First-principles data

1. Ag₃Sn₅ in Pmmm: HSE06 (remark: doubtful: it includes the strain energy of another functional's geometry) E_f 0.13 eV atom⁻¹
2. LiCd₂InSe₄ in I-42m: HSE06 unit-cell edge length a 6.079 Å, unit-cell edge length c 11.99 Å, mass per unit volume 4.964 g cm⁻³, mean nearest-neighbor separation 2.594 Å, shortest Li–X distance (X in the first shell) 2.568 Å, maximum distance from Li to its first-shell neighbors 2.568 Å
3. BeZnSnGeP₄ in Ama2: LDA calculated band gap 0.00 eV
4. Pd₂AuAl in P4/mmm: PBEsol bulk elastic modulus 179 GPa